Calculated properties

When rhombohedral PbSiGe2(11-20) surface in R3m, #160 (4.2 Å thin film) is calculated with LDA (remark: doubtful: it includes the strain energy of another functional's geometry), the E_surf is 0.8 J/m^2.
We ran PBE+D3(BJ) on tetragonal RbKBrI(110) surface in P4/mmm, #123 (7.1 Å thin film) and found that its E_surf is 0.2 J/m^2.
We ran LDA on orthorhombic HfVO4(100) surface in Cmmm, #65 (9.8 Å thin film) (remark: doubtful: it includes the strain energy of another functional's geometry) and found that its E_surf is 1.3 J/m^2.
As measured, Al2O3 (phase not stated) has a mean surface energy of 0.905 J/m² (polycrystal). We ran SevenNet-l3i5 (machine-learned potential) on the (100) surface of theta-Al2O3 in C2/m (5.7 Å film) and found that its E_surf is 0.6 J/m^2.
We ran PBEsol on trigonal FeCo2(0001) surface in P-3m1, #164 (6.1 Å thin film) and found that its E_surf is 2.5 J/m^2.
We ran r2SCAN on B2 ScAl(110) surface (11.8 Å thin film) (remark: doubtful: it includes the strain energy of another functional's geometry) and found that its E_surf is 1.4 J/m^2.
When tetragonal Au3Cu(110) surface in P4/mmm, #123 (6.1 Å thin film) is calculated with PET-OMAD-S (machine-learned potential), the E_surf is 1.3 J/m^2.
When the (11-20) surface of HfMoN2 in P-6m2 (7.3 Å film) is calculated with LDA (remark: doubtful: it includes the strain energy of another functional's geometry), the E_surf is 1.7 J/m^2.
When the (001) surface of Ti2Pd3 in Cmcm (4.6 Å film) is calculated with CHGNet 0.3.0 (machine-learned potential), the E_surf is 0.9 J/m^2.
We ran r2SCAN on orthorhombic ZrVP(001) surface in Pnma, #62 (3.9 Å thin film) (remark: doubtful: it includes the strain energy of another functional's geometry) and found that its E_surf is 2.4 J/m^2.
When tetragonal Ni3Cu2Al5(110) surface in P4/mmm, #123 (4.1 Å thin film) is calculated with PET-OMat-S (machine-learned potential), the E_surf is 1.3 J/m^2.
We ran PET-OMAD-S (machine-learned potential) on rhombohedral CdPbSSe(11-20) surface in R3m, #160 (6.1 Å thin film) and found that its E_surf is 0.4 J/m^2.
When orthorhombic Sc3CoC4(100) surface in Immm, #71 (6.8 Å thin film) is calculated with CHGNet 0.3.0 (machine-learned potential), the E_surf is 1.2 J/m^2.
We ran PET-OMat-S (machine-learned potential) on monoclinic Ni3Sb4(001) surface in C2/m, #12 (15.7 Å thin film) and found that its E_surf is 0.4 J/m^2.
When the (001) face of aurostibite (AuSb2) (13.6 Å thin film) is calculated with PBEsol (remark: doubtful: it includes the strain energy of another functional's geometry), the E_surf is 0.6 J/m^2.
When orthorhombic HfZrNbN3(010) surface in Imm2, #44 (8.9 Å thin film) is calculated with PBEsol, the E_surf is 1.7 J/m^2.
We ran SevenNet-0 (machine-learned potential) on the (110) surface of B2 MgSc in Pm-3m (12.6 Å film) and found that its E_surf is 0.8 J/m^2.
When orthorhombic Na2TeO3(100) surface in Pma2, #28 (21.2 Å thin film) is calculated with PET-OMAD-S (machine-learned potential), the E_surf is 0.4 J/m^2.
When monoclinic GaAlS3(100) surface in C2/m, #12 (22.7 Å thin film) is calculated with RPBE (remark: doubtful: it includes the strain energy of another functional's geometry), the E_surf is 0.1 J/m^2.
We ran PBE on orthorhombic SnPtS4(110) surface in Imma, #74 (7.6 Å thin film) (remark: doubtful: it includes the strain energy of another functional's geometry) and found that its E_surf is 0.5 J/m^2.
When Cu3Au-type ZnPt3(111) surface (9.1 Å thin film) is calculated with PBE, the E_surf is 1.4 J/m^2.
We ran PET-OMat-S (machine-learned potential) on orthorhombic Ga2AlAsSb2(100) surface in Imm2, #44 (8.6 Å thin film) and found that its E_surf is 0.5 J/m^2.
When the (100) surface of HfZrO4 in Pmmn (3.5 Å film) is calculated with PBE (remark: doubtful: it includes the strain energy of another functional's geometry), the E_surf is 0.9 J/m^2.
We ran PBE on hexagonal MgFeB4(11-20) surface in P6/mmm, #191 (4.5 Å thin film) and found that its E_surf is 2.1 J/m^2.
Experimentally, Al (Fm-3m) has a mean surface energy of 0.98 J/m² (solid-vapor surface). We ran PET-OMAD-S (machine-learned potential) on dhcp Al(0001) surface (16.5 Å thin film) and found that its E_surf is 1.0 J/m^2.
When tetragonal PtNiSi(100) surface in I-4m2, #119 (5.8 Å thin film) is calculated with PBE (remark: doubtful: it includes the strain energy of another functional's geometry), the E_surf is 1.5 J/m^2.
We ran PBE on orthorhombic Ga5As4Sb(100) surface in Imm2, #44 (8.2 Å thin film) (remark: doubtful: it includes the strain energy of another functional's geometry) and found that its E_surf is 0.5 J/m^2.
When rhombohedral In5PAs3Sb(11-20) surface in R3m, #160 (8.7 Å thin film) is calculated with PET-MAD-S 1.6 (machine-learned potential), the E_surf is 0.5 J/m^2.
Experimentally, the (110) surface of GaP (F-43m) has a surface energy of 1.9 J/m² (zinc-blende, (110) face). When the (110) surface of zinc-blende GaP in F-43m (7.7 Å film) is calculated with LAK (remark: doubtful: it includes the strain energy of another functional's geometry), the E_surf is 0.9 J/m^2.
When the (110) surface of InN in F-43m (3.5 Å film) is calculated with LDA (remark: doubtful: it includes the strain energy of another functional's geometry), the E_surf is 1.3 J/m^2.
We ran PET-OMat-S (machine-learned potential) on monoclinic Mo2CoS4(001) surface in C2/m, #12 (5.4 Å thin film) and found that its E_surf is 1.5 J/m^2.
When the (010) surface of PtPdGe2 in Pmc21 (6.2 Å film) is calculated with AM05 (remark: doubtful: it includes the strain energy of another functional's geometry), the E_surf is 1.8 J/m^2.